First-principles data

crystal, symmetry, case, functional, remark, harmonic mean of the directional hole effective masses [mₑ]
Ga4Al4P3As5, #6, -, PW91, -, 0.239
orthorhombic tridymite (silicon dioxide), #20, under uniaxial strain of +3% in the [010] direction, revPBE+D3(BJ), doubtful, 2.529
AlBiSc2O6 (aluminum bismuth scandium oxide), #155, -, PW91, -, 4.081
Ca2HfSnO6 (calcium hafnium tin oxide), #38, -, LAK, doubtful, 1.652